DFT results

## Na2In2Se3S in Cm
PET-OMAD-S (machine-learned potential) results
B0: 42 GPa

## Al2NP in R3m, rhombohedral
vdW-DF-C09 results
B0: 111 GPa

## O3-NaRhO2 in R-3m, rhombohedral
PBEsol results
B0: 130 GPa

## CaAg3 in Pm-3m
PET-OMAD-S (machine-learned potential) results
B0: 65 GPa